Computed values

| Compound | Space group | Case | Method | Remark | Net spin moment of the cell [μB] | Largest spin moment on one atom [μB] |
|---|---|---|---|---|---|---|
| orthorhombic selenium monosulfide | #19 | As dopant on a S site (site 2 of 2), 1 in 16 | vdW-DF-C09 | - | 0.994 | 0.385 |
| Ca5CoO6 | C2/m | neutral Ca vacancy (site 1 of 3), 36-atom cell | r²SCAN+rVV10 | - | 11 | 2.927 |
| tetragonal VLi2F6 | #136 | neutral interstitial Li, 36-atom cell | DFT (r2SCAN) | - | 5 | 1.044 |
| trigonal Sn2As2Te5 | #164 | Cl dopant on a Te site (next to 3 As and 3 Sn), 1 in 20 | rVV10 | doubtful | 0.385 | 0.031 |
| monoclinic Ga8N7P | #8 | neutral vacant Ga site (site 2 of 6), 32-atom cell | r²SCAN+D3(BJ) | - | 1 | 0.246 |
| tetragonal Mg4KSb3 | #123 | Ag dopant on a Mg site, 1 in 16 | DFT (r2SCAN) | doubtful | 0.250 | 0.059 |
| gamma-magnesium orthogermanate | - | C dopant on an O site, 1 in 32 | WC | - | 2 | 1.528 |
| Rb2CN2 | C2/m | Al substituting for C, 1 in 7 | DFT-PBEsol | - | 1 | 0.277 |
| MnBi2S4 | C2/m | neutral Bi vacancy (7-fold site), 28-atom cell | DFT (LDA) | not the ground state | 17 | 4.361 |
| V2CuF12 | - | O dopant on a F site (site 6 of 6) in a sheet, 8.33% O | DFT (r2SCAN) | - | 2 | 1.139 |
| monoclinic BaLiBO3 | #14 | Pb dopant on a Li site, 1 in 4 | TASK | - | 0.999 | 0.296 |
| cubic zirconium vanadate | #205 | Fe dopant on a Zr site, 1 in 4 | SCAN+rVV10 | - | 2.001 | 1.551 |